According to r²SCAN, F at the N site near the Si3N4-on-GaN polar-face interfaces (1.2 Å from the Si3N4/Ga-face GaN(0001) interface (interface 1), on the GaN side) (remark: one site in one model; shallow levels aren't counted) has a stable defect charge at EF − EV = 0, with EV that of GaN of 2 e and a stable charge state for the Fermi level at the GaN conduction band minimum of 0.00 e.

At the HSE level, interstitial O near the Al2O3/GaN(0001) interface (interface 2: N-polar GaN (000-1) vs. amorphous Al2O3, site 2.9 Å inside the Al2O3, bonded to 2 Al + 1 O when charged 0, to 4 Al when charged -2) (remark: one site in one model; shallow levels aren't counted; its depth differs with its charge) shows a stable defect charge at EF − EV = 0, with EV that of GaN of 0.00 e and a stable charge state for the Fermi level at the GaN conduction band minimum of -2 e.

According to HSE, interstitial O near the Al2SiO5/GaN(0001) interface (1.3 Å into the GaN from interface 2, the N face, (000-1), of GaN against Al2SiO5, bonded to 4 Ga at charge +2, bonded to 3 Ga at charge -2) (remark: one site in one model; shallow levels aren't counted; includes a wider rearrangement of the stack; the defect moves or rebonds away from this site; its depth differs with its charge) has a stable defect charge at EF − EV = 0, with EV that of GaN of 2 e and a stable charge state for the Fermi level at the GaN conduction band minimum of -2 e.

According to TASK, interstitial O near the interface of HfO2 on GaN(0001) (0.3 Å into the GaN from interface 1, the Ga face, (0001), of GaN against HfO2, bonded to 1 Ga + 1 N at charge 0, bonded to 1 Ga + 2 Hf at charge -2) (remark: one site in one model; shallow levels aren't counted; the defect moves or rebonds away from this site; its depth differs with its charge) has a stable defect charge at EF − EV = 0, with EV that of GaN of 0.00 e and a stable charge state for the Fermi level at the GaN conduction band minimum of -2 e.

According to HISS, interstitial H near the interface of pseudomorphic Al0.5Ga0.5N on GaN(0001) (6.3 Å into the Al0.5Ga0.5N from interface 1, the Ga face, (0001), of GaN against Al0.5Ga0.5N, bonded to 1 Ga + 1 N at charge +1, bonded to 1 Al + 2 Ga at charge -1) (remark: one site in one model; shallow levels aren't counted; its depth differs with its charge) has a stable defect charge at EF − EV = 0, with EV that of GaN of 1 e and a stable charge state for the Fermi level at the GaN conduction band minimum of -1 e.